LaBi3Te6 (P21/m); r²SCAN; density 6.92 g/cm³; energy above competing phases 23 meV/atom; cohesive energy 3.09 eV/atom
CaLaN4 (calcium lanthanum nitride) (#5); r2SCAN+rVV10; net moment 0.00 μB/atom
Zn2AlO2N (Cmc21), neutral Zn vacancy; r²SCAN; change of the net moment by a vacancy 1.78 μB
double perovskite NiMnSc2O6; a search for hops corrected in HSE06 (with a learned potential, which alone relaxed some or all structures); migration barrier for interstitial Cu along the easiest path, by HSE06 0.9 eV
ScOsP (scandium osmium phosphide) (#46); r²SCAN; density 9.87 g/cm³; cohesive energy 6.27 eV/atom; states at Fermi level 0.36 per eV per atom
CaSeO4 (calcium selenate) (#88); r²SCAN; density 4.09 g/cm³; energy above competing phases -111 meV/atom; cohesive energy 4.48 eV/atom; vs measured: density = 3.93 g/cm³ (tetragonal)
YFe5B2 (yttrium iron boride) (#71); r²SCAN; density 6.87 g/cm³; energy above competing phases 27 meV/atom; cohesive energy 5.19 eV/atom; states at Fermi level 0.37 per eV per atom
intermetallic Mn3Cu3Ga2 (#160); r²SCAN; bulk modulus 114 GPa
CuAsO4 (#15); r²SCAN (remark: the crystal is unstable); energy to give off O2 -1.33 eV per molecule
AcGaN (actinium gallium nitride) (#166), (0001) surface plane; r²SCAN; surface energy 0.93 J/m2
Ba2MnTe3 (barium manganese telluride) (#62); r2SCAN+rVV10; largest atomic moment 4.30 μB; magnetisation 0.00 T; lead of parallel spins over the best other order -33 meV per magnetic atom
alpha-B2O3 (P3121); r²SCAN; calculated least direct gap 7.59 eV
rock-salt magnesium sulfide; r2SCANh; net moment 0.00 μB/atom
CuAlGeS4 (I-4), neutral S vacancy, S-rich; r2SCAN+rVV10; defect formation energy 2.51 eV
Ba3ZnNb2O9 (barium zinc niobate) (#164), (10-11) surface plane; r²SCAN; surface energy 1.10 J/m2
Zr2O (zirconium oxide) (#162); r²SCAN; net moment 0.00 μB/atom
intermetallic Pt5Cu3 (#166), interstitial B atom; r²SCAN (remark: sensitive to the k-mesh); binding energy of one added B atom -0.21 eV
Nb3B2 (P4/mbm); r2SCAN+rVV10; energy of formation -0.73 eV/atom
TiBi4 (P4/mcc); r2SCAN+rVV10; bulk modulus 36 GPa
Bi4GeTe7(0001) surface (#164); the study of adsorption in HSE06+D4 (starting from r2SCAN+D4's structures); adsorption energy of CO by HSE06+D4 -0.22 eV
KGe3As3 (#62); r2SCAN+rVV10; shear modulus 17 GPa; Young's modulus 39 GPa
ordered BeSiAs1.5P0.5(11-1) surface (#5); band alignment in G0W0 (on r2SCAN's bands); ionisation energy by G0W0 6.16 eV; electron affinity by G0W0 at the most stable face 4.29 eV
Li2Zn2Mo3O12 (P-1); r2SCAN+U; shear modulus 22 GPa; Young's modulus 60 GPa
Cd2TiO4 (cadmium titanium oxide) (#55); r²SCAN; shear modulus 54 GPa; Young's modulus 145 GPa
AlMo4Se8 (aluminum molybdenum selenide) (#216); r²SCAN (remark: the magnetic order is undecided); net moment 0.08 μB/atom
PbTb2I2 (lead terbium iodide) (#164); r2SCAN+rVV10; bulk modulus 25 GPa
Ti2PTe2 (R-3m), (0001) surface; r2SCAN+D4; work function 5.05 eV
hafnium indium carbide MAX phase; PBEsol; bulk modulus 140 GPa
V12RhGe3 (vanadium rhodium germanide) (#202); r²SCAN; energy of formation -0.37 eV/atom
LaV3O9 (lanthanum vanadium oxide) (#11); the study of doping limits (r2SCAN, against HSE06's band edges); n-type doping limit below the conduction-band bottom 0.38 eV
Sc3SiSe2 (C2/c); RPBE; adsorption energy of N by RPBE -0.52 eV
Ti8C2N3 (R-3m); r²SCAN; shear modulus 116 GPa; Young's modulus 291 GPa